Simulation summary

At the HSE06+D3(BJ)//r2SCAN+rVV10 level, Pt_6 cluster supported on a MoS2 monolayer (unreacted on the surface) (remark: the same calculation in r2SCAN+rVV10 missed its lab check; the program warned about an electronic state) shows an energy of the heaped or upright form less the flat-lying form of -0.93 eV.

According to r2SCAN+rVV10, a supported Cu cluster (4 atoms) on clean TiO2(110) in the rutile structure (unreacted on the surface) (remark: this method missed its lab check; depends on the slab's thickness) has an energy of the heaped or upright form less the flat-lying form of 0.14 eV.

At the RPBE level, cluster of 4 Sn atoms on Ta(110) (unreacted on the surface) (remark: the same calculation in r2SCAN+rVV10 missed its lab check) shows an energy of the heaped or upright form less the flat-lying form of 1.08 eV.

According to DFT-PBEsol, Au_6/GaN(10-10) (clean surface) (unreacted on the surface) (remark: the same calculation in r2SCAN+rVV10 missed its lab check; a larger cell may hold a lower, longer shape) has an energy of the heaped or upright form less the flat-lying form of -0.24 eV.

At the r2SCAN+rVV10 level, cluster of 4 W atoms on Mo(110) (unreacted on the surface) (remark: this method missed its lab check) shows an energy of the heaped or upright form less the flat-lying form of 2.45 eV.

At the rev-vdW-DF2 level, Mo_5/MgO(100) (clean surface) (unreacted on the surface) (remark: the same calculation in r2SCAN+rVV10 missed its lab check; the program warned about an electronic state; the flat form isn't level) shows an energy of the heaped or upright form less the flat-lying form of -0.79 eV.

At the r2SCAN+rVV10 level, Au_6/Ge(100)-p(2×2), clean, asymmetric dimers (unreacted on the surface) (remark: this method missed its lab check; rests on an intact structure that is metastable against reacting with the surface) shows an energy of the heaped or upright form less the flat-lying form of 0.75 eV.

According to DFT-PBEsol, cluster of 3 Al atoms on Cu(100) (unreacted on the surface) (remark: the same calculation in r2SCAN+rVV10 missed its lab check) has an energy of the heaped or upright form less the flat-lying form of 1.54 eV.

At the DFT-PBEsol level, Ru_2 on clean β-Mo2N(001) (unreacted on the surface) (remark: the same calculation in r2SCAN+rVV10 missed its lab check; rests on an intact structure that is metastable against reacting with the surface) shows an energy of the heaped or upright form less the flat-lying form of 2.51 eV.

At the DFT-PBEsol level, a 2-atom Mo cluster on monolayer 1T-HfS2 (unreacted with the surface) (remark: the same calculation in r2SCAN+rVV10 missed its lab check; rests on an intact structure that is metastable against reacting with the surface) shows an energy of the heaped or upright form less the flat-lying form of 0.89 eV.

At the r2SCAN+rVV10 level, cluster of 6 Co atoms on Ru(0001) (unreacted on the surface) (remark: this method missed its lab check; the program warned about an electronic state) shows an energy of the heaped or upright form less the flat-lying form of 1.06 eV.

At the r2SCAN+rVV10 level, Re_5 on clean α-Al2O3(0001) (unreacted on the surface) (remark: this method missed its lab check; the flat form isn't level) shows an energy of the heaped or upright form less the flat-lying form of -0.27 eV.